Calculated properties

At the r2SCAN+U+rVV10 level, monoclinic As1 F1 O4 V1 (Cm, #8) (remark: the magnetic order is undecided) shows a site magnetic moment (max.) of 0.76 Bohr magnetons, a magnetization of 0.11 T and an energy advantage of parallel spin alignment over the best alternative arrangement of 0.0 meV per magnetic atom.
At the r2SCAN level, monoclinic O4 Sn1 Sr3 (Cm, #8) shows an atomic volume of 17.2 A^3/atom.
According to the RPA on the bulk modulus (on r2SCAN's orbitals), orthorhombic Cu2 S3 Si1 (Cmc21, #36) has a B_RPA of 86 GPa.
According to r2SCAN, orthorhombic In1 N3 Ti3 (Pmmm, #47) has an atomic volume of 11.9 A^3/atom.
According to r2SCAN, rhombohedral Al1 B2 Mn1 Ru4 (R-3m, #166) has a site magnetic moment (max.) of 3.52 Bohr magnetons, a magnetization of 0.00 T, an absolute value of the spin polarization at EF of 0.00 % and an energy advantage of parallel spin alignment over the best alternative arrangement of -140 meV per magnetic atom.
At the r2SCAN+U level, Na2AgCr2O8 (P21/c) shows a ρ of 3.39 g/cc and an energy above the convex hull of competing phases of 39 meV atom⁻¹.
At the PBEsol level, cubic In1 Nb1 V2 (Fm-3m, #225) shows a modulus of rigidity of 52 GPa and a Young's modulus of 140 GPa.
At the r2SCAN+U level, orthorhombic O8 Ti3 V1 (C222, #21) shows a formation enthalpy of -2.98 eV per atom.
At the r2SCAN level, rhombohedral Cr1 Fe2 Ni1 O6 (R3, #146) shows a net magnetization of 0.00 μB per atom.
According to r2SCAN, cubic Co3 O12 Rb1 Ru4 (Im-3, #204) has a site magnetic moment (max.) of 1.86 Bohr magnetons, a magnetization of 0.00 T and an absolute value of the spin polarization at EF of 100 %.
At the r2SCAN+rVV10 level, GaP3N6 (Pna21) shows an atomic volume of 10.8 A^3/atom.
According to r2SCAN+rVV10, Ag2CuPO4 (P21/c) has a formation enthalpy of -1.28 eV per atom.